Calculated properties

When a Ga atom (bonded to 4 O; 3.72 Å from the defect) at interstitial H (charge +1; as a hydroxyl; nearest metals In at 2.5 Å, In at 2.5 Å, Zn at 2.6 Å, In at 2.7 Å and In at 2.7 Å) in low-density a-InGaZnO4 (ρ = 4.75 g/cm³) is calculated with r²SCAN (remark: such values missed their lab check; a learned potential made the glass; the sign means little, as η is near 1), the C_Q(⁷¹Ga) is 7.9 MHz and the EFG asymmetry parameter η is 0.95. We ran ωB97M-V//r2SCAN+rVV10 on the reaction O-H* + Ru(EtCp)(dmpd) → O-Ru(EtCp)* + Hdmpd (Ru(EtCp)(dmpd) = (2,4-dimethylpentadienyl)(ethylcyclopentadienyl)ruthenium) at a full inhibitor layer of bis(dimethylamino)dimethylsilane (bound by SiMe2(NMe2)2 + H* → SiC4H12N* + C2H7N; 2.1 per nm²), less one molecule per cell, on amorphous SiO2 with 4.1×10¹⁴ OH/cm² (in-plane cell area 1.45 nm²) (remark: not checked against measurements; one patch of a glass that a learned potential made; the reference layer relaxed to a lower form; the slab has a lower form) and found that its energy change of reaction from isolated reactants to adsorbed products is 0.03 eV and its reaction energy from the separated reactants to the separated products is 0.95 eV. When conversion of surface-bound cyclo[C(CHC)CH(O)CHCHCHCH] to cyclo[C(CHC)CH(O)CHCCHCH] by O adatoms, with OH* as co-product, on Ru(10-11) is calculated with harmonic transition-state theory on r2SCAN+rVV10//rev-vdW-DF2 (remark: the same calculation in rev-vdW-DF2 missed its lab check on barriers), the log10 of the forward reaction rate per site in s⁻¹ at unit coverages and 200 °C is -1.6, the log10 of the forward reaction rate per site in s⁻¹ at unit coverages and 300 °C is 1.0, the log10 of the forward reaction rate per site in s⁻¹ at unit coverages and 400 °C is 2.8 and the log10(k_rev/s⁻¹) at 300 °C, per site at unit coverages is 5.2. We ran DD-PBE0 on HSE06 geometries on interstitial Fe in monoclinic HfO2 in P21/c (charge +2, spin 2, about Ci symmetry, nucleus: Hf with 7 O at 2.04 to 2.22 Å, 2.99 Å from the atom with the most spin, mean of 2 alike) (remark: hardly checked against measurements for such a metal; the isotropic part lacks core polarization) and found that its A_iso(¹⁷⁷Hf) is 0.90 MHz and its ¹⁷⁷Hf anisotropic hyperfine parameter b (A∥ = a + 2b) is 0.08 MHz. We ran r2SCAN-D4//ωB97X-D3(BJ) on gas-phase negative ion formation via e⁻ + GeBrI2 → GeI2⁻ + Br (remark: not checked against measurements) and found that its minimum energy thermochemically required for the reaction at 0 K is -0.07 eV. We ran ωB97M-V//ωB97X-D3(BJ) on the abstraction SiH3N(CH3)2(g) + OH(g) → SiH2N(CH3)2(g) + H2O(g) and found that its Eckart κ(T) for the highest transition state at T = 100 °C is 1, its Eckart κ(T) for the highest transition state at T = 200 °C is 1, its Eckart κ(T) for the highest transition state at T = 300 °C is 1 and its Eckart κ(T) for the highest transition state at T = 400 °C is 1. When Ta at the Σ19 (116)[1-10] symmetric tilt grain boundary in bcc Mo (Mo-site substitution at the loosest site, GB area per solute 0.61 nm²) is calculated with r²SCAN (remark: this method missed its lab check), the energy change on moving the solute from a substitutional site in bulk Mo to the segregation site is -0.21 eV. When an O atom (bonded to 2 In and 2 Zn; 3.45 Å from the defect) at interstitial H (charge -1; as a hydroxyl; nearest metals Zn at 2.6 Å, In at 2.7 Å, In at 2.8 Å, Zn at 2.9 Å and Zn at 2.9 Å) in non-crystalline In-Zn oxide of metal composition In:Zn = 1:3 is calculated with HSE06 on r2SCAN geometries (remark: such values missed their lab check; a learned potential made the glass; it may ionize in a larger cell; metals trap two of the electrons, and in HSE06 such forms are almost never as stable as charge +1), the ¹⁷O quadrupolar coupling constant C_Q is 2.13 MHz.